the aqueous equilibrium [Co(H2O)6]³⁺ + C3H4N2 ⇌ [Co(C3H4N2)(H2O)5]³⁺ + H2O, ligand, in any protonation state: imidazole by PBE0-D3(BJ)/SMD//B3LYP-D4 with 12 explicit outer waters (remark: the same calculation in ωB97M-V/SMD missed its lab check; the method's mean absolute error on like measurements is 3.3 log units; a species may have a lower form) → binding constant expressed as log10 K at 25 °C 10.7
ligand exchange [Cu(H2O)6]²⁺ + C6H12NO4⁻ ⇄ [Cu(C6H12NO4)(H2O)2]⁺ + 4 H2O in aqueous medium, ligand, in any protonation state: bicinate by r²SCAN-D4/SMD//B3LYP-D4 with 12 explicit outer waters (remark: the same calculation in ωB97M-V/SMD missed its lab check; the method's mean absolute error on like measurements is 2.9 log units) → binding constant expressed as log10 K at 25 °C 16.3
the aqueous equilibrium [Ir(H2O)6]³⁺ + C3H3N2⁻ ⇌ [Ir(C3H4N2)(OH)(H2O)4]²⁺ + H2O, ligand, in any protonation state: imidazole by PBE0-D3(BJ)/SMD//B3LYP-D4 with 12 explicit outer waters (remark: the same calculation in ωB97M-V/SMD missed its lab check; the method's mean absolute error on like measurements is 3.3 log units) → binding constant expressed as log10 K at 25 °C 25.0
binding of NO3⁻ to [Ag(NO3)(H2O)3] in water to give [Ag(NO3)2(H2O)2]⁻ and H2O, ligand, in any protonation state: nitrate by r²SCAN-D4/SMD//B3LYP-D4 with 12 explicit outer waters (remark: the same calculation in ωB97M-V/SMD missed its lab check; the method's mean absolute error on like measurements is 2.9 log units) → binding constant expressed as log10 K at 25 °C -1.8
the aqueous equilibrium [Rh(H2O)6]³⁺ + C3H4N2 ⇌ [Rh(C3H4N2)(H2O)5]³⁺ + H2O, ligand, in any protonation state: pyrazole by DLPNO-CCSD(T)/CBS//B3LYP-D4 plus ωB97M-V/SMD solvation with no outer waters (remark: the same calculation in ωB97M-V/SMD missed its lab check; the method's mean absolute error on like measurements is 9.5 log units) → binding constant expressed as log10 K at 25 °C 10.4
the aqueous equilibrium [Zn(C2H3O2)2(H2O)4] + C2H3O2⁻ ⇌ [Zn(C2H3O2)3(H2O)3]⁻ + H2O, ligand, in any protonation state: acetate by ωB97M-V/C-PCM//B3LYP-D4 with no outer waters (remark: the same calculation in ωB97M-V/SMD missed its lab check) → binding constant expressed as log10 K at 25 °C 6.2
ligand exchange [Ge(H2O)4]²⁺ + C2H3O2⁻ ⇄ [Ge(C2H4O2)(OH)(H2O)]⁺ + 2 H2O in aqueous medium, ligand, in any protonation state: acetate by ωB97M-V/SMD//B3LYP-D4 with 12 explicit outer waters (remark: this method missed its lab check; the method's mean absolute error on like measurements is 2.5 log units; a species may have a lower form) → binding constant expressed as log10 K at 25 °C 4.5, standard molar Gibbs energy of reaction at 25 °C -25.6 kJ/mol
displacement of one H2O from [Ba(H2O)9]²⁺(aq) by H2PO4⁻(aq) to form [Ba(H2PO4)(H2O)8]⁺(aq), ligand, in any protonation state: phosphate by ωB97M-V/C-PCM//B3LYP-D4 with no outer waters (remark: the same calculation in ωB97M-V/SMD missed its lab check) → binding constant expressed as log10 K at 25 °C 1.7